{"compound": "ZrNi2Si2", "space_group": "I4/mmm, tetragonal", "system": "Ir_Ni defect, on 1 of 10 sublattice sites", "method": "r2SCAN+rVV10", "substitution energy [eV]": -0.16}
{"compound": "LaTaO4", "space_group": "Cmc21", "system": "H substituting for O (site 3 of 4), 1 in 16", "method": "DFT-PBEsol", "substitution energy [eV]": 4.92}
{"compound": "AlB2-type MgB2", "space_group": "P6/mmm", "system": "Zr substituting for Mg, 1 in 24", "method": "DFT-PBEsol", "substitution energy [eV]": -2.43}
{"compound": "GdB4", "space_group": "P4/mbm, tetragonal", "system": "N_B defect (site 3 of 3), on 1 of 32 sublattice sites", "method": "DFT-r2SCAN", "substitution energy [eV]": 2.42}
{"compound": "Ti4CoSn", "space_group": "P4/mcc, tetragonal", "system": "In_Sn defect, on 1 of 4 sublattice sites", "method": "r2SCAN+SOC", "substitution energy [eV]": 0.40}
{"compound": "La2C2N4O", "space_group": "C2/c, monoclinic", "system": "Ca_La defect, on 1 of 8 sublattice sites", "method": "DFT-HSE06", "substitution energy [eV]": 3.99}
{"compound": "Hf3Ta4C7", "space_group": "P-1", "system": "Sc substituting for Hf (site 2 of 2), 1 in 6", "method": "DFT-PBEsol", "substitution energy [eV]": 0.22}
{"compound": "AgCd2GaS2Se2", "space_group": "Pm", "system": "Zn substituting for Ga, 1 in 4", "method": "DFT-PBEsol", "substitution energy [eV]": -0.13}
{"compound": "Ni5AsTe2", "system": "Bi_As defect in a sheet, on 1 of 4 sublattice sites", "method": "MS-PBEl", "remark": "doubtful: it includes the strain energy of another functional's geometry", "substitution energy [eV]": 0.90}
{"compound": "Ta2Mo9", "space_group": "P-1, triclinic", "system": "Hf_Ta defect, on 1 of 6 sublattice sites", "method": "DFT-r2SCAN", "substitution energy [eV]": 0.20}
{"compound": "Co3Ni5Ge8", "space_group": "Pm, monoclinic", "system": "In_Ge defect (site 2 of 8), on 1 of 16 sublattice sites", "method": "DFT-HSE06", "substitution energy [eV]": 1.13}
{"compound": "infinite-layer SrCuO2", "space_group": "P4/mmm, tetragonal", "system": "Bi_Cu defect, on 1 of 8 sublattice sites", "method": "vdW-DF-cx", "remark": "doubtful: it includes the strain energy of another functional's geometry", "substitution energy [eV]": 0.10}
{"compound": "V6MnIn", "space_group": "Pm-3, cubic", "system": "Cu_Mn defect, on 1 of 4 sublattice sites", "method": "r2SCAN+rVV10", "substitution energy [eV]": 0.21}
{"compound": "LaInPo2", "space_group": "Amm2", "system": "Pb substituting for In, 1 in 6", "method": "OFR2", "remark": "doubtful: it includes the strain energy of another functional's geometry", "substitution energy [eV]": 0.61}
{"compound": "Gd2ZnO4", "space_group": "C2/m", "system": "Ag substituting for Zn, 1 in 4", "method": "SOGGA11", "remark": "doubtful: it includes the strain energy of another functional's geometry", "substitution energy [eV]": 2.87}
{"compound": "baddeleyite (ZrO2)", "system": "Gd_Zr defect, on 1 of 8 sublattice sites", "method": "DFT-PBEsol", "substitution energy [eV]": 2.73}
{"compound": "HfCo6Ge4Si2", "space_group": "P312, trigonal", "system": "Zn_Ge defect (site 1 of 3), on 1 of 12 sublattice sites", "method": "DFT-r2SCAN", "substitution energy [eV]": 0.37}
{"compound": "Rh2CoAl4", "space_group": "P4/mmm", "system": "Ag substituting for Rh (site 1 of 2), 1 in 8", "method": "DFT-HSE06", "substitution energy [eV]": 3.30}
{"compound": "YWN3", "space_group": "Pm, monoclinic", "system": "O_N defect (site 2 of 3), on 1 of 21 sublattice sites", "method": "DFT-PBEsol", "substitution energy [eV]": -2.78}
{"compound": "HfWRuC", "space_group": "P-6m2", "system": "Re substituting for W, 1 in 8", "method": "WC", "remark": "doubtful: it includes the strain energy of another functional's geometry", "substitution energy [eV]": 0.43}
{"compound": "AgTeO3", "space_group": "P21/m, monoclinic", "system": "Br_Te defect (6-fold site), on 1 of 8 sublattice sites", "method": "r2SCAN+D3(BJ)-ATM", "remark": "doubtful: it includes the strain energy of another functional's geometry", "substitution energy [eV]": 6.38}
{"compound": "RhNiCu2Al4", "space_group": "C2, monoclinic", "system": "Fe_Ni defect, on 1 of 4 sublattice sites", "method": "DFT-HSE06", "substitution energy [eV]": 1.12}
{"compound": "AgIn2Po3At", "space_group": "P1", "system": "Zn substituting for In (next to 4 Po), 1 in 8", "method": "DFT-r2SCAN", "remark": "doubtful: it includes the strain energy of another functional's geometry", "substitution energy [eV]": 0.56}
{"compound": "Ba2SnBi2", "space_group": "Cc", "system": "Sr substituting for Ba (7-fold site), 1 in 12", "method": "DFT-r2SCAN", "substitution energy [eV]": 0.30}